4H-SiC, pair made of Be replacing Si and vanadium replacing Si, lowest-energy configuration for each charge state | HSE06 (remark: not checked against measurements) | minimum principal component of the elastic dipole tensor for q = 0 (positive = expansive) -0.7 eV | P2 (q = 0), elastic dipole tensor eigenvalue with P1 ≤ P2 ≤ P3 (positive for expansion) 2.1 eV | maximum eigenvalue of the elastic dipole tensor Pij for q = 0 (positive = expansive) 4.2 eV
HfO2 [Pca21], C on O's site next to Sr on Hf's site, in its lowest form at each charge | DD-r2SCAN (remark: not checked against measurements) | minimum principal component of the elastic dipole tensor for q = 0 (positive = expansive) 13.9 eV | P2 (q = 0), elastic dipole tensor eigenvalue with P1 ≤ P2 ≤ P3 (positive for expansion) 19.1 eV | maximum eigenvalue of the elastic dipole tensor Pij for q = 0 (positive = expansive) 28.3 eV
wurtzite GaN [P63mc], Sn on Ga's site next to interstitial N, in its lowest form at each charge | DD-r2SCAN (remark: the pair may not be bound; not checked against measurements) | lowest principal value of the elastic dipole tensor for q = +2, EF = E_VBM (positive = expansive) 17.4 eV | P2 (principal elastic dipole components ordered P1 ≤ P2 ≤ P3, positive = expansive), q = +2, EF = E_VBM 26.0 eV | largest eigenvalue of the defect force-dipole tensor at charge +2, with the Fermi level at the valence band edge (positive when the defect expands the lattice) 34.1 eV
theta-Al2O3 [C2/m], interstitial Pd, in the lowest form on its migration path | r2SCAN (remark: a rival form or path lies close; not checked against measurements) | lowest principal value of the elastic dipole tensor for q = +2, EF = E_VBM (positive = expansive) 2.4 eV | P2 (principal elastic dipole components ordered P1 ≤ P2 ≤ P3, positive = expansive), q = +2, EF = E_VBM 20.3 eV | largest eigenvalue of the defect force-dipole tensor at charge +2, with the Fermi level at the valence band edge (positive when the defect expands the lattice) 35.9 eV